Calculated properties

Be2Ga5P5Se2 in R3m by HSE06 with spin-orbit coupling where it matters, at 300 K => m*_DOS,h (HSE06) 0.77 m_e
Li3TaTe4 in I-43m by r2SCAN meta-GGA => bulk modulus B 28 GPa
CaPrPd6 in P4/mmm by r2SCAN meta-GGA => bulk modulus B 116 GPa
Ba3MoN4 in Pbca by HSE06 hybrid DFT => calculated E_g 2.80 eV
ThAl4C4 in I4/m by r2SCAN+rVV10 => formation energy per atom -0.34 eV atom⁻¹
Li8Ge2TeSe7 in Pm by HSE06 hybrid DFT => calculated direct gap E_g^dir 2.67 eV, calculated electronic band gap E_g with SOC included 2.54 eV
vaterite-type SmBO3 in C2/c by r2SCAN meta-GGA => G 96 GPa, tensile modulus 242 GPa
ordered In0.6Ga0.4As in R3m by r2SCAN+rVV10 => volume per atom 25.9 Å3/atom
CsCl-type RuSi in Pm-3m by r2SCAN meta-GGA => formation energy per atom -0.65 eV atom⁻¹; vs lab value: RuSi (phase not stated): formation enthalpy = -67 kJ/mol (298 K)
GdI3 in R-3 by r2SCAN+rVV10 => G 7 GPa, tensile modulus 17 GPa
VS2 in P63/mmc by r2SCAN+rVV10 (remark: the magnetic order is undecided) => net magnetic moment μ 0.31 Bohr magnetons per atom
Ba6Ca2ZnSe3O18 in P-3m1, (01-13) face by r2SCAN meta-GGA (remark: may be polar) => specific surface energy 0.94 J m-2
LiGe2(AsO4)3 in R-3c by HSE06 hybrid DFT => calculated E_g 4.34 eV
Zr5AgHg2 in I4/mmm by r2SCAN meta-GGA => mass per unit volume 9.48 g/cm^3, decomposition energy (negative if stable) 81 meV per atom, cohesion energy 4.14 eV atom⁻¹, N(E_F) 0.71 per eV per atom
GaF in Fm-3m by r2SCAN meta-GGA => net magnetic moment μ 0.00 Bohr magnetons per atom
Ba3AgS2 in Cmcm by r2SCAN+rVV10 => formation energy per atom -1.68 eV atom⁻¹